DFT results

## IrAgBi2O8 [P2/m], Se substituting for Bi, 1 in 4
PET-OMAD-S (machine-learned potential) results
substitution energy: 1.63 eV

## MoV8 [I4/mmm, no. 139], (100) facet, 4.5 Å thick film
DFT (LDA) results
work function: 4.06 eV

## SnAg2Te3 [Fdd2, no. 43]
DFT-PBEsol results
volume: 32.4 Å³/atom

## LiSrHTa2O7 [Ama2, no. 40], Ru replacing Ta (6-fold site), 12.5% Ru doping
DFT-PBEsol results
remark: doubtful: two programs disagree under PBEsol
largest spin moment on one atom: 1.542 μB

## Zn9Mg2Ca [C2/m, no. 12], (100) facet, 8.5 Å thick film
DFT-HSE06 results
computed band gap: 0.00 eV

## Zr6HfSc [P-6m2, no. 187]
DFT-PBEsol results
density of states within about 0.4 eV of the Fermi level: 0.979 states/eV per atom

## RuCoNi [C2/m], (100) surface, 5.2 Å film
DFT-HSE06 results
density of states within about 0.2 eV of the Fermi level: 0.470 states/eV per atom
spin polarisation near the Fermi level: -28.46 %
largest spin moment on one atom: 2.176 μB

## ZnIrSrO5 [C2/c, no. 15], neutral Ir-on-Zn antisite, calculated in a cell of 32 atoms
DFT-HSE06 results
density of states within about 0.4 eV of the Fermi level: 0.072 states/eV per atom
spin polarisation near the Fermi level: -97.51 %
net spin moment of the cell: 9 μB
largest spin moment on one atom: 1.149 μB